Calculated properties

r2SCAN+rVV10 run on amorphous HfO2 with 6.7 OH per nm², reaction [C8H11O2Si]* + HfCp(NMe2)3 → NMe2* + [C8H11O2Si]Hf(C5H5)(NMe2)2* (HfCp(NMe2)3 = (cyclopentadienyl)tris(dimethylamido)hafnium) at a full inhibitor layer of trimethoxy(phenyl)silane (bound by SiPh(OMe)3 + H* → SiC8H11O2* + CH4O; 2.5 per nm²), 1.19 nm² cell (remark: not checked against measurements; from a constrained structure, not a true saddle; one patch of a glass that a learned potential made) finished: transition-state energy (relative to the separated reactants) = 3.14 eV, activation barrier (from the adsorbed state) = 3.94 eV
optB88-vdW//r2SCAN+rVV10 run on clean TiN (100) facet, reaction [C6H9]* + RuO4 → [C6H9]O2RuO2* at a full inhibitor layer of 1-hexyne (bound by BuCCH → C6H9* + ½ H2; 5.6 per nm²), in-plane cell area 1.78 nm² (remark: not checked against measurements; its electronic state is in doubt; other bonds change too; the top may be a constrained point on the way into the layer) finished: transition-state energy (relative to the separated reactants) = -0.57 eV
transition-state theory on optB88-vdW//r2SCAN+rVV10 run on clean W(110), reaction Hf(NMe2)4 → C8H23HfN4* + H* (by C-H scission; Hf(NMe2)4 = tetrakis(dimethylamido)hafnium) at a full inhibitor layer of pentanenitrile (bound by BuCN → C5H8N* + ½ H2; 2.7 per nm²), 1.48 nm² surface unit cell, gas-phase pressure of 10 Pa (remark: not checked against measurements; a product has no bond to the surface, and might desorb; with estimated vibrations) finished: log10 of the reverse rate constant in s⁻¹ (250 °C) = 10.7
rev-vdW-DF2//r2SCAN+rVV10 run on clean Ru(0001), reaction Al(iBu)3 → Al(iBu)2* + iBu* (Al(iBu)3 = triisobutylaluminium) at a full inhibitor layer of aniline (bound by aniline → C6H6N* + ½ H2; 1.9 per nm²), in-plane cell area 1.57 nm² (remark: not checked against measurements) finished: reaction energy (from the separated reactants to the adsorbed products) = -0.87 eV
transition-state theory on r2SCAN+rVV10 run on clean Cu(110), MoO2Cl2 adsorbed on a full inhibitor layer of aniline (bound by aniline → C6H6N* + ½ H2; 3.7 per nm²), 1.08 nm² surface unit cell, gas-phase pressure of 10 Pa (remark: not checked against measurements; it binds more strongly between the inhibitors; rates may be too high at low temperature; with estimated vibrations) finished: log10 of the equilibrium fractional coverage by the intact molecule, ignoring reactions (400 °C) = -7.6
transition-state theory on r2SCAN+rVV10 run on amorphous SiO2 with 4.1 OH/nm², RuO4 adsorbed on a full inhibitor layer of (dimethylamino)dimethyl(octyl)silane (bound by SiMe2(nOct)(NMe2) + H* → SiC10H23* + C2H7N; 2.8 per nm²), less one molecule per cell,, 1.45 nm² surface unit cell, gas-phase pressure of 10 Pa (remark: not checked against measurements; a better pose may have been missed; one patch of a glass that a learned potential made; the reference layer relaxed to a lower form; the slab has a lower form; with estimated vibrations) finished: log10 of the equilibrium fractional coverage by the intact molecule, ignoring reactions (250 °C) = -7.9